First-principles data

NbSiC2 in P3m1, +2.4% uniaxial strain parallel to [0001]; PET-MAD-S 1.6 (machine-learned potential); cell volume per atom 12 Å³ per atom